First-principles data

Task: estimate the r2SCAN+U result for Co2Fe6O20P3V (#6).
Answer: formation energy -2.01 eV per atom

Task: estimate the r2SCAN+rVV10 result for CoMnO3(OH) (Pm).
Answer: formation energy -1.60 eV per atom